single Li adatom on free-standing pristine monolayer 1H-MoS2 under 4% biaxial tensile strain, adatom at its binding site | r²SCAN+rVV10 (remark: this method missed its lab check) | distance from the sheet's mid-plane: 2.96 Å